formula; space group; case; theory; remark; result
Mg9In2Sn; P4/mmm; Ag substituting for Mg (site 1 of 4), 1 in 36; r2SCAN+D3(BJ); -; DOS near EF (about ±0.4 eV) 0.368 states/eV per atom
Ba2ZnIn; Fm-3m, #225; -; r2SCAN meta-GGA; -; "DOS near EF (about ±0.2 eV) 0.793 states/eV per atom; Fermi-surface average of vF 4.620 10⁵ m/s"
Rh2CoAl3; P4/mmm, #123; (1 0 1) face, 11.1 Å film; r2SCAN meta-GGA; doubtful; E_surf 2.70 J m-2
Sc6Se2S3; C2/m; P substituting for S (site 2 of 2), 1 in 9; DFT-LDA; -; DOS near EF (about ±0.4 eV) 0.536 states/eV per atom